Computed values

[PBEsol] (Mg, H) co-doped anatase TiO₂ (1 Mg_Ti + 2 H_i in 8 f.u.), lowest in energy of the arrangements tried, cell shape and volume relaxed (remark: the same calculation in r2SCAN+rVV10 missed its lab check; these methods wrongly put other TiO2 phases below rutile): total energy with respect to the rutile phase = -21.3 meV per formula unit
[PBEsol] brookite TiO2 with 4 Y for Ti and 2 O vacancies in 8 formula units, lowest in energy of the arrangements tried, cell shape and volume relaxed (remark: the same calculation in r2SCAN+rVV10 missed its lab check; the rutile cell is probably only metastable; the brookite cell is probably only metastable; the brookite cell is partly reconstructed; these methods wrongly put other TiO2 phases below rutile; the brookite cell's phonons weren't tested): total energy with respect to the rutile phase = -140.4 meV per formula unit
[HSE06 on r²SCAN+rVV10 geometries] α-PbO₂ phase of TiO₂ with 1 calcium in place of titanium and 1 oxygen vacancy per 16 formula units, lowest in energy of the arrangements tried, cell shape and volume relaxed (remark: the same calculation in r2SCAN+rVV10 missed its lab check; the rutile cell can't hold a distortion that may lower it; the α-PbO2-type cell is partly reconstructed; these methods wrongly put other TiO2 phases below rutile; the α-PbO2-type cell's phonons weren't tested): total energy with respect to the rutile phase = -24.1 meV per formula unit
[LDA] 16-formula-unit cell of α-PbO₂-phase TiO₂ containing 1 Y and 1 Ta in place of Ti atoms, lowest in energy of the arrangements tried, cell shape and volume relaxed (remark: the same calculation in r2SCAN+rVV10 missed its lab check; the rutile cell can't hold a distortion that may lower it; these methods wrongly put other TiO2 phases below rutile; the α-PbO2-type cell's phonons weren't tested): total energy with respect to the rutile phase = -52.3 meV per formula unit
[PBEsol] (La, W) co-doped anatase TiO₂ (2 La_Ti + 1 W_Ti in 8 f.u.), lowest in energy of the arrangements tried, cell shape and volume relaxed (remark: the same calculation in r2SCAN+rVV10 missed its lab check; the rutile cell is partly reconstructed; the anatase cell is probably only metastable; the anatase cell is partly reconstructed; these methods wrongly put other TiO2 phases below rutile): total energy with respect to the rutile phase = -117.9 meV per formula unit
[HSE06 on r²SCAN+rVV10 geometries] α-PbO2-type TiO2 with 2 Y for Ti and 1 Mo for Ti in 8 formula units, lowest arrangement found, stress-free (remark: the same calculation in r2SCAN+rVV10 missed its lab check; the α-PbO2-type cell is partly reconstructed; these methods wrongly put other TiO2 phases below rutile; the α-PbO2-type cell's phonons weren't tested): total energy with respect to the rutile phase = -136.0 meV per formula unit
[r²SCAN+rVV10] anatase TiO2 with 4 interstitial H and 1 Ti vacancy in 16 formula units, lowest in energy of the arrangements tried, cell shape and volume relaxed (remark: this method missed its lab check; these methods wrongly put other TiO2 phases below rutile): total energy with respect to the rutile phase = -2.7 meV per formula unit
[PBEsol] cell of 8 TiO₂ units in the α-PbO₂ structure with 1 Ti exchanged for Y and 1 O for Cl, lowest in energy of the arrangements tried, cell shape and volume relaxed (remark: the same calculation in r2SCAN+rVV10 missed its lab check; the α-PbO2-type cell is partly reconstructed; functionals give different forms of the α-PbO2-type cell; these methods wrongly put other TiO2 phases below rutile; the α-PbO2-type cell's phonons weren't tested): total energy with respect to the rutile phase = 21.6 meV per formula unit
[LDA] 16-formula-unit cell of α-PbO₂-phase TiO₂ containing 1 Ba and 2 Ta in place of Ti atoms, lowest in energy of the arrangements tried, cell shape and volume relaxed (remark: the same calculation in r2SCAN+rVV10 missed its lab check; the rutile cell is partly reconstructed; the rutile cell can't hold a distortion that may lower it; the α-PbO2-type cell is partly reconstructed; these methods wrongly put other TiO2 phases below rutile; the α-PbO2-type cell's phonons weren't tested): total energy with respect to the rutile phase = -106.6 meV per formula unit
[HSE06 on r²SCAN+rVV10 geometries] anatase TiO2 with 1 Pb for Ti and 1 O vacancy in 8 formula units, lowest arrangement found, stress-free (remark: the same calculation in r2SCAN+rVV10 missed its lab check; the rutile cell is partly reconstructed; the anatase cell is partly reconstructed; these methods wrongly put other TiO2 phases below rutile): total energy with respect to the rutile phase = -80.2 meV per formula unit
[PBEsol] α-PbO₂ phase of TiO₂ with 2 gallium in place of titanium and 1 oxygen vacancy per 12 formula units, lowest in energy of the arrangements tried, cell shape and volume relaxed (remark: the same calculation in r2SCAN+rVV10 missed its lab check; these methods wrongly put other TiO2 phases below rutile; the α-PbO2-type cell's phonons weren't tested): total energy with respect to the rutile phase = -0.3 meV per formula unit
[r²SCAN+rVV10] (Y, W) co-doped anatase TiO₂ (2 Y_Ti + 1 W_Ti in 8 f.u.), lowest in energy of the arrangements tried, cell shape and volume relaxed (remark: this method missed its lab check; the anatase cell is partly reconstructed; these methods wrongly put other TiO2 phases below rutile): total energy with respect to the rutile phase = -82.3 meV per formula unit